Computed values

r²SCAN predicts that a (10$\bar{1}$1)-oriented surface of hexagonal Co$_5$Ge$_3$ (space group P6$_3$/mcm) (t$_{film}$ = 9.3 Å) has a mean NN distance of 2.347 Å, a slab thickness between the outermost nuclei of 8.473 Å and a shortest nearest-neighbor distance of 2.311 Å. r2SCAN+D3(BJ) predicts that Zr3NbTe8 (space group R-3m) has a near-Fermi-level density of states (DOS, window half-width ≈ 0.4 eV) of 0.418 states/eV per atom. r²SCAN gives neutral Vac$_\text{Y}$ (12-fold site) in tetragonal Y$_5$AgCu$_2$ (space group I4/mcm) (calculated in a cell of 32 atoms) a mean radial displacement of the defect's first coordination shell (positive outward) of -0.063 Å and a maximum change in position of a host atom of 0.462 Å. vdW-DF-cx gives neutral Se$_\text{i}$ in monoclinic PbCd$_3$Se$_2$Te$_2$ (space group Pm) (calculated in a cell of 32 atoms) a calculated largest energy gap near the Fermi level of 1.022 eV and a calculated energy of the lowest unoccupied state relative to the highest occupied state of 1.022 eV. GGA-PBEsol predicts that monoclinic MgCoZn$_{12}$ (space group C2/m) has a θ$_D$ from elastic constants of 335.9 K. MS-B86bl gives trigonal HfTi$_2$Te$_6$ (space group P$\bar{3}$1c) a near-Fermi-level density of states (DOS, window half-width ≈ 0.4 eV) of 0.439 states/eV per atom. GGA-PBEsol gives Cr$_\text{V}$ in tetragonal Rb$_2$VCl$_5$Br (space group I4mm) (1 out of 4) a near-Fermi-level density of states (DOS, window half-width ≈ 0.4 eV) of 0.437 states/eV per atom, a spin polarization ratio near the Fermi energy of 96.27 %, a M$_{tot}$ per cell of 5 Bohr magnetons and a largest on-site spin moment of 2.469 Bohr magnetons. HSE gives a (100)-oriented surface of orthorhombic W$_3$CrB$_4$ (space group Imm2) (t$_{film}$ = 4.6 Å) a calculated band gap of 0.00 eV. MACE-MPA-0 (machine-learned potential) gives monoclinic Sr$_3$Au$_2$Sn$_2$Pb$_2$ (space group Cm) a polycrystalline shear modulus in the Voigt-Reuss-Hill approximation of 15.04 GPa, a Hill-averaged Young's modulus of 39.38 GPa, a max. Γ phonon freq. (computed cell) of 140.5 1/cm, an excess enthalpy over a mechanical mixture of C2/m Sr$_3$Au$_2$Sn$_4$ and C2/m Sr$_3$Au$_2$Pb$_4$ of 0.722 meV atom⁻¹, a Voigt-Reuss-Hill Poisson ratio ν$_{VRH}$ of 0.309 and a longitudinal wave velocity of the polycrystalline aggregate of 2.618 km s⁻¹. optB88-vdW predicts that a neutral Hf vacancy (next to 3 Hf, 1 Mo and 12 V) in Hf3V8Mo (space group Cm) (36-atom cell) has a near-Fermi-level density of states (DOS, window half-width ≈ 0.4 eV) of 1.381 states/eV per atom. HSE12s+SOC gives the (100) surface of WMoCr (space group P4/nmm) (4.6 Å film) a calculated band gap of 0.00 eV. mBEEF gives neutral Ge$_\text{i}$ in tetragonal Ca$_2$PdCu$_4$Ge$_3$ (space group P$\bar{4}$m2) (pure-element reservoirs, 30-atom supercell) (remark: doubtful: it includes the strain energy of another functional's geometry) a defect formation energy of 1.37 eV. HSE03 gives a neutral Zr-on-Ir antisite in ZrNbMoIr (space group F-43m) (32-atom cell) a near-Fermi-level density of states (DOS, window half-width ≈ 0.4 eV) of 0.399 states/eV per atom. r²SCAN gives neutral Vac$_\text{Mg}$ in cubic Mg$_4$AlNbO$_8$ (space group F$\bar{4}$3m) (pure-element reservoirs, 56-atom supercell) a defect formation energy of 8.71 eV. HSEsol gives a (100)-oriented surface of tetragonal Hg$_2$ZnSTe$_2$ (space group I$\bar{4}$m2) (t$_{film}$ = 4.3 Å) an EA of 3.90 eV. r²SCAN predicts that Cl$_\text{S}$ in tetragonal ZrS (zirconium monosulfide) (space group P4/nmm) (1 out of 16) has a substitution energy of 1.46 eV. r²SCAN predicts that a (100)-oriented surface of monoclinic Ba$_2$HgAsSb (space group P2$_1$/m) (t$_{film}$ = 15.3 Å) has a surface energy of 0.31 J/m^2. DFT-LDA predicts that Si$_\text{Al}$ (next to 2 P and 2 Sb) in monoclinic In$_2$AlPSb$_2$ (space group Cm) (1 out of 6) (remark: doubtful: it includes the strain energy of another functional's geometry) has a substitution energy of 1.50 eV. GGA-PBEsol gives a (010)-oriented surface of orthorhombic In$_2$BiTe (space group Cmcm) (t$_{film}$ = 8.9 Å) a surface energy of 0.29 J/m^2. r2SCAN-L gives triclinic Ba$_2$CaB$_2$Se$_5$S (space group P1) (remark: doubtful: it includes the strain energy of another functional's geometry) a formation energy per atom of -1.35 eV atom⁻¹. HSE predicts that Sn4Ge6SiC (space group Cm) has a calculated band gap of 0.00 eV. HISS gives a (100)-oriented surface of tetragonal YNbSn (space group P4/nmm) (t$_{film}$ = 4.2 Å) a work function φ of 3.45 eV. r²SCAN predicts that Hg$_\text{In}$ (next to 6 Cu and 6 In) in monoclinic CuIn (space group C2/m) (1 out of 15) has a cell length a of 12.73 Å, a unit-cell edge length b of 4.425 Å, a cell length c of 7.363 Å, an avg. dopant–NN distance (12 neighbors) of 2.925 Å and a relative change in mean atomic volume of -0.355 %. BEEF-vdW gives TaNb6Pd (space group I4/mmm) a near-Fermi-level density of states (DOS, window half-width ≈ 0.4 eV) of 0.944 states/eV per atom. HSE gives mu-phase Ta$_6$Ni$_7$ a calculated band gap of 0.00 eV. r²SCAN gives tetragonal Zr$_2$MoRh (space group P4/mmm) a near-Fermi-level density of states (DOS, window half-width ≈ 0.4 eV) of 0.780 states/eV per atom. HSE predicts that neutral Zn$_\text{In}$ in cubic ZrRhZnIn (space group F$\bar{4}$3m) (calculated in a cell of 32 atoms) has a near-Fermi-level density of states (DOS, window half-width ≈ 0.4 eV) of 0.376 states/eV per atom. GGA-PBEsol gives A15 W3Si (space group Pm-3n) a near-Fermi-level density of states (DOS, window half-width ≈ 0.4 eV) of 0.434 states/eV per atom. OFR2 gives neutral Vac$_\text{Sn}$ (site 6 of 6) in monoclinic CdSn$_6$ZnO$_8$ (space group Pm) (calculated in a cell of 32 atoms) a near-Fermi-level density of states (DOS, window half-width ≈ 0.4 eV) of 0.142 states/eV per atom. HSE gives a (010)-oriented surface of orthorhombic SrPb$_4$Se$_5$ (space group Immm) (t$_{film}$ = 12.2 Å) a calculated band gap of 1.71 eV. r²SCAN predicts that orthorhombic BaMgAg (space group Fmmm) has an atomic volume of 31.7 Å3/atom. r²SCAN predicts that Ge$_\text{Al}$ (site 3 of 3) in rhombohedral Au$_8$Al$_3$ (space group R$\bar{3}$c) (1 out of 12) has a substitution energy of 1.67 eV.